{"formula": "tetracobalt nitride (Co4N)", "sg": "Pm-3m", "case": "external pressure of 16 GPa", "xc": "vdW-DF2", "volume per atom [Å³ per atom]": 10.3}
{"formula": "VRhCoPt", "sg": "Pmmm", "xc": "MACE-MPA-0 (machine-learned potential)", "lowest optical phonon frequency at Γ (imaginary shown as negative) [cm-1]": 123.3}
{"formula": "Ta4VWMn2", "sg": "P4/mmm", "case": "+3% equibiaxial strain in (001)", "xc": "GAM", "density of states within about 0.2 eV of the Fermi energy [states/eV per atom]": 0.777, "strain energy per atom [meV/atom]": 31.71, "half-trace of the in-plane stress tensor (compression negative) [GPa]": 10.68}
{"formula": "CoAu4Cu5", "sg": "P3m1", "xc": "PBEsol+DMFT", "largest long-lived d-shell local moment in the paramagnetic state [μ_B]": 1.779, "largest instantaneous d-shell magnetic moment [μ_B]": 1.954}
{"formula": "NiCu7", "sg": "I4/mmm", "xc": "DFT-PBEsol", "remark": "without LO-TO splitting", "top zone-centre optical mode [cm-1]": 269}
{"formula": "Y3As2Bi", "sg": "P-3m1", "case": "P3m1 order with 33% unlike pairs", "xc": "MS-PBEl", "remark": "doubtful: it includes the strain energy of another functional's geometry", "E_form [eV atom⁻¹]": -1.41}
{"formula": "CrHfF6", "sg": "R-3", "xc": "vdW-DF-cx", "calculated energy gap [eV]": 0.00}
{"formula": "MoCu", "sg": "Pm-3m", "xc": "EAM (force field)", "volume per atom [Å³ per atom]": 14.2}
{"formula": "CaAu4In2", "sg": "I4/mmm", "xc": "DFT-r2SCAN", "E_form [eV atom⁻¹]": -0.47}
{"formula": "VMoCu14", "sg": "Imm2", "xc": "DFT-r2SCAN", "E_form [eV atom⁻¹]": 0.17}
{"formula": "tristrontium dinitride (Sr3N2)", "sg": "P-3m1", "xc": "DFT-r2SCAN", "calculated energy gap [eV]": 0.00}
{"formula": "Np2Te5", "sg": "P4_2/nmc", "case": "ε_[110] = +0.5%, uniaxial", "xc": "DFT-r2SCAN", "net spin moment [Bohr magnetons per atom]": 0.99}
{"formula": "CrCo2Ge", "sg": "P4/mmm", "case": "+1.6% equibiaxial strain in (110)", "xc": "PBEsol+DMFT", "largest long-lived d-shell local moment in the paramagnetic state [μ_B]": 2.959, "largest instantaneous d-shell magnetic moment [μ_B]": 3.330}
{"formula": "Au2InAsSe4", "sg": "I-4", "xc": "DFT-HSE06", "electron effective mass m* [m₀]": 0.28}
{"formula": "MgRhCo2C", "sg": "P4/mmm", "case": "+2.25% biaxial strain in the (001) plane, other dimensions held", "xc": "DFT-PBEsol", "strain energy per atom [meV/atom]": 17.37, "half-trace of the in-plane stress tensor (compression negative) [GPa]": 10.44}
{"formula": "AgCu2Sn4", "sg": "C2/m", "xc": "DFT-PBEsol", "E_form [eV atom⁻¹]": -0.01}
{"formula": "KAg3HfTe4", "sg": "P-43m", "xc": "PET-MAD-S 1.6 (machine-learned potential)", "E_form [eV atom⁻¹]": -0.59}
{"formula": "Pb2SnI6", "sg": "R-3m", "xc": "r²SCAN+rVV10", "remark": "doubtful", "hole effective mass (harmonic mean over directions) [m₀]": 3.473}
{"formula": "WRe2S2Se4", "sg": "P3m1", "xc": "rev-vdW-DF2", "volume per atom [Å³ per atom]": 19.6}
{"formula": "TiCr2NbO8", "sg": "C222", "case": "at 4.5 GPa", "xc": "DFT-PBEsol", "net spin moment [Bohr magnetons per atom]": 0.42}
{"formula": "MoRh2Al5", "sg": "Cm", "xc": "DFT-HSE06", "E_form [eV atom⁻¹]": -0.62}
{"formula": "Al6N2P3As", "sg": "P3m1", "case": "external pressure of 8 GPa", "xc": "GAM", "calculated energy gap [eV]": 0.00}
{"formula": "Hg2CdSn2S5", "sg": "R3m", "xc": "SevenNet-0 (machine-learned potential)", "lowest optical phonon frequency at Γ (imaginary shown as negative) [cm-1]": -54.76}
{"formula": "Sr2LiAuO4", "sg": "P4/mmm", "xc": "MS-PBEl", "E_form [eV atom⁻¹]": -1.87}
{"formula": "Ga4AlP3Sb2", "sg": "Imm2", "xc": "PET-MAD-S 1.6 (machine-learned potential)", "volume per atom [Å³ per atom]": 23.5}
{"formula": "NiCuAl", "sg": "Imma", "xc": "DFT (LDA)", "remark": "doubtful: it includes the strain energy of another functional's geometry", "E_form [eV atom⁻¹]": -0.23}
{"formula": "Ba3Sr5Ti8O24", "sg": "P4/mmm", "xc": "DFT-r2SCAN", "volume per atom [Å³ per atom]": 12.3}
{"formula": "tin dibromide (SnBr2)", "sg": "P-3m1", "xc": "DFT-HSE06", "remark": "doubtful: it includes the strain energy of another functional's geometry", "ΔE relative to Pnma [meV/atom]": 20.98}
{"formula": "WTiS4", "sg": "Cm", "xc": "PET-OMat-S (machine-learned potential)", "remark": "doubtful: it includes the strain energy of another functional's geometry", "E_form [eV atom⁻¹]": -0.93}
{"formula": "CoNi5Cu4", "sg": "P4/mmm", "xc": "DFT-r2SCAN", "remark": "doubtful", "electron spin polarization in an energy window around E_F [%]": -49.25}
{"formula": "Nb3VO10", "sg": "P1", "xc": "DFT-HSE06", "calculated minimum vertical band gap [eV]": 3.538}
{"formula": "Cd2Al", "sg": "Immm", "xc": "SevenNet-l3i5 (machine-learned potential)", "remark": "doubtful: it relaxed to a cell whose proportions differ from the given one's by over 8%", "E_form [eV atom⁻¹]": 0.10}